First-principles data

a 4-atom Sb cluster on bare wurtzite ZnO(10-10), lowest heaped or upright form by r2SCAN+rVV10 -> shortest Sb-Sb distance within the cluster 2.82 Å, shortest distance to a surface O atom 2.05 Å, net Bader charge on the cluster 0.47 e, net Hirshfeld spin moment on the cluster 0.0 μB, adhesion energy against the free cluster frozen in this shape (positive if bound) 3.07 eV